Computed values

We ran PBE on the (100) surface of MoReNi4 (C2/m) (3.8 Å film) and found that its surface formation energy is 2.58 J m-2.

When Sb substituting for Zn in HgZnS2 (R3m) (1 in 7) is calculated with revTPSS (remark: doubtful: it includes the strain energy of another functional's geometry), the ΔE_sub is 2.37 eV.

When the (10-10) surface of Ti2CN (R-3m) (3.5 Å film) is calculated with r2SCAN (remark: doubtful: it includes the strain energy of another functional's geometry), the surface formation energy is 2.91 J m-2.

When a neutral phosphorus-on-arsenic antisite defect (next to 4 Al) in trigonal GaAl2PAs2 (P3m1, no. 156) (supercell size: 24 atoms) is calculated with HSE06@PBE, the computed largest spacing between adjacent energy levels near the Fermi level is 1.958 eV and the computed energy gap between occupied and unoccupied states is 1.958 eV.